DFT results

1. non-crystalline Ga2O3, O atom (bonded to 3 Ga at 1.83 to 1.97 Å), defect-free, quenched sample 1: LAK on r²SCAN geometries (remark: such values missed their lab check; a learned potential made the glass) quadrupole coupling C_Q of ¹⁷O 5.11 MHz
2. amorphous In-Ga-Zn oxide (In:Ga:Zn = 3:1:2), O atom (bonded to 2 In and 2 Zn at 1.97 to 2.21 Å), defect-free, quenched sample 4: r²SCAN with semicore states (remark: such values missed their lab check; a learned potential made the glass) quadrupole coupling C_Q of ¹⁷O -1.98 MHz
3. In-Ga-Zn oxide (amorphous, 1:3:6 metal atomic ratio), O atom (bonded to 4 Zn; 3.40 Å from the defect) at an O vacancy (charge +2; the missing O was bonded to 1 Ga and 2 Zn; nearest metals Zn at 1.9 Å, Ga at 2.4 Å, Zn at 2.5 Å, Ga at 2.8 Å and Zn at 3.6 Å): DFT-r2SCAN (remark: such values missed their lab check; a learned potential made the glass) quadrupole coupling C_Q of ¹⁷O -2.67 MHz, field-gradient asymmetry η 0.37
4. non-crystalline In-Ga oxide of metal composition In:Ga = 3:1, O atom (bonded to 1 In and 2 Ga at 1.83 to 2.27 Å), defect-free, quenched sample 3: r²SCAN with semicore states (remark: such values missed their lab check; a learned potential made the glass) quadrupole coupling C_Q of ¹⁷O 3.96 MHz
5. amorphous InGaZnO4 of low density (5.24 g/cm³), O atom (bonded to 1 In, 1 Ga and 1 Zn; 3.70 Å from the defect) at an O vacancy (charge +2; the missing O was bonded to 1 In, 1 Ga and 1 Zn; nearest metals Ga at 2.1 Å, In at 2.4 Å, Zn at 2.4 Å, Zn at 2.8 Å and In at 3.2 Å): HSE06 on r²SCAN geometries (remark: such values missed their lab check; a learned potential made the glass) quadrupole coupling C_Q of ¹⁷O 4.99 MHz
6. non-crystalline In-Ga oxide of metal composition In:Ga = 1:1, O atom (bonded to 3 In and 1 Ga at 2.03 to 2.18 Å), defect-free, quenched sample 4: DFT-r2SCAN (remark: such values missed their lab check; a learned potential made the glass) quadrupole coupling C_Q of ¹⁷O 2.12 MHz, field-gradient asymmetry η 0.69
7. In-Ga-Zn oxide (amorphous, 3:2:1 metal atomic ratio), O atom (bonded to 1 In and 2 Ga at 1.90 to 2.21 Å), defect-free, quenched sample 2: r²SCAN with semicore states (remark: such values missed their lab check; a learned potential made the glass) quadrupole coupling C_Q of ¹⁷O 6.17 MHz
8. In-Ga-Zn oxide (amorphous, 5:1:6 metal atomic ratio), O atom (bonded to 3 In and 1 Zn; 2.70 Å from the defect) at an O vacancy holding one H (charge -1; as H on metal; the missing O was bonded to 2 In and 2 Zn; nearest metals Zn at 1.9 Å, In at 2.1 Å, In at 2.1 Å, Zn at 2.5 Å and In at 3.2 Å): DFT-r2SCAN (remark: such values missed their lab check; a learned potential made the glass; it may ionize in a larger cell; metals trap two of the electrons, and in HSE06 such forms are almost never as stable as charge +1) quadrupole coupling C_Q of ¹⁷O -1.82 MHz, field-gradient asymmetry η 0.65
9. In-Ga-Zn oxide (amorphous, 5:1:3 metal atomic ratio), O atom (bonded to 1 In and 2 Ga at 1.86 to 2.09 Å), defect-free, quenched sample 4: HSE06 on r²SCAN geometries (remark: such values missed their lab check; a learned potential made the glass) quadrupole coupling C_Q of ¹⁷O 6.68 MHz
10. amorphous In-Ga-Zn oxide (In:Ga:Zn = 3:1:1), O atom (bonded to 4 In and 1 Zn; 2.66 Å from the defect) at an O vacancy holding one H (charge -1; as H on metal; the missing O was bonded to 2 In and 2 Zn; nearest metals Zn at 2.0 Å, In at 2.3 Å, In at 2.4 Å, Ga at 2.5 Å and Zn at 2.6 Å): LAK on r²SCAN geometries (remark: such values missed their lab check; a learned potential made the glass; it may ionize in a larger cell; metals trap two of the electrons, and in HSE06 such forms are almost never as stable as charge +1) quadrupole coupling C_Q of ¹⁷O -2.06 MHz
11. amorphous In-Ga-Zn oxide (In:Ga:Zn = 2:2:1), O atom (of a hydroxyl; neighbours Ga at 2.08 Å (which has 5 O), In at 2.23 Å (6 O), In at 2.33 Å (5 O); H at 0.973 Å; 0.97 Å from the defect) at interstitial H (charge +1; as a hydroxyl; nearest metals Ga at 2.5 Å, In at 2.7 Å, Ga at 2.8 Å, Zn at 2.8 Å and In at 2.9 Å): DFT-r2SCAN (remark: such values missed their lab check; a learned potential made the glass) quadrupole coupling C_Q of ¹⁷O -6.57 MHz, field-gradient asymmetry η 0.16
12. non-crystalline In-Zn oxide of metal composition In:Zn = 1:5, O atom (bonded to 4 Zn at 1.93 to 2.07 Å), defect-free, quenched sample 2: HSE06 on r²SCAN geometries (remark: such values missed their lab check; a learned potential made the glass) quadrupole coupling C_Q of ¹⁷O -1.43 MHz